{"formula": "bare Ge(111), with adatoms and rest atoms (2×2)", "case": "etch step PF3(g) → F (on 1 Ge) + PF2 (on 1 Ge) (PF3 breaking its P-F bond), 1.66 nm² cell", "xc": "r2SCAN+rVV10", "fluorine–phosphorus separation in the transition state for the bond that breaks [Å]": 1.84}